Simulation summary

[PET-OMAD-S (machine-learned potential)] C3Nb2Ta (P-3m1) (remark: without LO-TO splitting): highest phonon wavenumber at q = 0 (without LO–TO splitting) = 666 1/cm